First-principles data

DFT (PBEsol) run on AgPd₅P in No. 123 finished: volume per atom = 15.0 Å³ per atom
HISS run on MnHf₂Se₃S₃ in No. 8, constrained to the Ti₂MnSe₃S₃ lattice finished: net spin moment = 0.33 μB/atom